{"compound": "KMgP", "space_group": "P4/nmm", "system": "(001) surface, ending in K over P, from the bulk band edges", "method": "HSE06", "E_vac − E_CBM [eV]": -0.26}